Crystal & Case & Method & Remark & Result \\
\hline
gas-phase dissociative ionization e⁻ + ZrCl4(NMe3) → ZrCl3(NMe3) + Cl⁺ + 2 e⁻ & - & ωB97M-V//ωB97X-D3(BJ) & not checked against measurements & thermochemical threshold at 0 K 17.64 eV \\
aqueous cleavage of the Hf-O bond of Hf(OH)3-OAl(OH)2(H2O) (a cluster model of doped or mixed HfO2) by HF with H3O⁺ & explicit solvation by 3 extra waters, 1 molar etchant in preassociated form, bond from metal to entering group formed first & ωB97M-V/C-PCM//B3LYP-D4 & this method missed its lab check; the metal has fewer neighbors than in many solids, so may react far more easily than its film; the metal may hold too few waters; ωB97M-V's barriers on metals are below measured ones; forms with a further bridge, which can be much lower, were left out & Gibbs free energy barrier at 25 °C (largest rise from the reactants or any preceding minimum) 48.4 kJ/mol; log10 k (Eyring, per bond, k in s⁻¹, 25 °C, 1 M preassociated etchant) 4.3 \\
CH$_{3}$CH(CH$_{3}$)C(CH$_{3}$)CH$_{3}$(a) → CH$_{3}$C(CH$_{3}$)C(CH$_{3}$)CH$_{3}$(a) + H(a) on the Ru(10$\bar{1}$1) facet & - & RPBE//rev-vdW-DF2 & - & barrier height from the adsorbed reactant to the transition state 0.03 eV \\
F atom loss from gaseous InOF to form InO & - & r2SCAN-D4//ωB97X-D3(BJ) & not checked against measurements & bond dissociation energy at 0 K 4.11 eV \\